Compound  Space group  Functional  ε_1 at 633 nm  Imaginary permittivity ε″ at 633 nm
NbPd₂Pt  #139  DFT-r2SCAN  16  29